{"formula": "TlNbSe₂ (thallium niobium selenide)", "sg": "P6̄m2, #187", "xc": "r²SCAN", "formation energy from the elements [eV per atom]": -0.86}